Computed values

1. Mg5Sb in Cmmm, no. 65, Li substitutional on Mg (LiMg) (site 2 of 3), 1 in 30: DFT (PBEsol) density of states within about 0.4 eV of the Fermi level 0.395 states/eV per atom
2. NiIr3Si2 in Pmc21, no. 26, Al substitutional on Si (AlSi) (next to 9 Ir and 1 Ni), 1 in 8: DFT (r2SCAN) density of states within about 0.4 eV of the Fermi level 0.545 states/eV per atom